DFT results

crystal; case; method; remark; result
SiO₂(0001) (α-quartz, 9.7 geminal SiOH/nm²); ordered monolayer of the aminosilane C16H37NSi (O-H* + R-SiMe2(NMe2) → O-SiMe2R* + HNMe2, R = dodecyl), 2.44 molecules per nm², 2 per cell; rev-vdW-DF2; "this kind of calculation missed its lab check; such changes were mostly too negative"; Φ_coated − Φ_uncoated (step in E_vac at zero band bending) -0.98 eV
gaseous CoH; name: cobalt monohydride; CCSD(T)//ωB97X-D3(BJ); "not checked against measurements; a ground state's spin is unsure; spin-contaminated"; vertical detachment energy of the anion 0.77 eV